Calculated properties

HSE06+D3(BJ) run on Mo2S3Se3W (P3m1, #156) finished: calculated largest energy gap near the Fermi level = 1.242 eV, calculated E_gap (HOMO-LUMO) = 1.242 eV
PBEsol run on MoSSe, P incorporated on the Se sublattice in a sheet, 1 out of 12 finished: ionisation energy = 5.57 eV
PBEsol run on O5Ti2V (C2/c, #15), neutral O-site vacancy (next to 2 Ti and 1 V), 32-atom simulation cell (remark: doubtful: it relaxed to a cell whose proportions differ from the given one's by over 8%) finished: total magnetization of the cell = 9.735 μ_B, highest spin moment of any atom = 1.629 μ_B
PET-MAD-S 1.6 (machine-learned potential) run on AsSbY2 (P63/mmc, #194) finished: K0 = 65 GPa
r2SCAN+rVV10+SOC run on RuCu3Al6 (P3m1), neutral Cu vacancy (site 3 of 3), 40-atom cell, from the pure elements (remark: doubtful: it includes the strain energy of another functional's geometry) finished: energy of formation = 1.63 eV
vdW-DF3-opt2 run on HfSbTe4 (C2/m, #12) finished: calculated band-gap energy = 0.00 eV
r2SCAN run on Ag3Au2La3 (P31m, #157), Pd incorporated on the Au sublattice, 1 out of 6 finished: substitution energy = -0.01 eV
PBEsol run on BaInPdSn2, thin (100)-oriented layer, ~10 Å thick, indexed on the ordered crystal's axes finished: electron work function = 3.64 eV
r2SCAN+SOC run on GeSr2Te4 (Ama2, #40), neutral Te-site vacancy (site 2 of 3), 28-atom cell, μi = μi(pure element) (remark: doubtful: it includes the strain energy of another functional's geometry) finished: energy of formation = 1.70 eV
LDA run on CI2Y2 (R-3m, #166), isolated sheet, 2 layers thick finished: reciprocal of the direction-averaged inverse hole effective mass = 0.325 mₑ
r2SCAN run on delafossite PdCoO2 (R-3m), Lu substituting for Pd, 1 in 7 finished: substitution energy = -4.08 eV
HSE06 run on MoNbS2Se2, As incorporated on the S sublattice (next to 1 Mo and 2 Nb) in a sheet, 1 out of 12 (remark: doubtful: it includes the strain energy of another functional's geometry) finished: substitution energy = 2.16 eV